Calculated properties

amorphous SiO$_{2}$ with 4.1 OH groups/nm², C atom (bonded to 3 H and O; one of 4 alike) of intact adsorbed Ti(OMe)4, adsorbate coverage of 0.69 per nm²
functional: PBEsol ΔSCF on r²SCAN+rVV10 geometries
remark: its lab check passed, but had no case like this; one small patch, and a learned potential made the glass; the surface is metastable, as it has a lower form
carbon 1s ionisation energy referred to the adsorbate-free surface's vacuum level after calibration against a single measured line: 292.00 eV